Calculations on YRu₂GeP in I4mm with r²SCAN yield a resistivity ρ at 300 K of 14.6 uOhm cm.